one Ag adatom at the A step of Ni(111), the step with a square microfacet by RPBE -> d(Ni)_min at the bottom of the step 2.67 Å, net Bader charge at the bottom of the step 0.01 e, absolute Hirshfeld spin moment at the foot of the step 0.03 μ_B
a single Nb adatom on bare NiAl(110) by r²SCAN+rVV10 -> minimum adatom–Ni distance at the TS of the lowest-barrier hop 2.22 Å, adatom height at the transition state of the easiest hop, relative to the clean surface's outermost atom 1.80 Å, Bader partial charge at the lowest-barrier hop's transition state 0.51 e, magnitude of the adatom's Hirshfeld magnetic moment (spin only) at the easiest hop's transition state 2.40 μ_B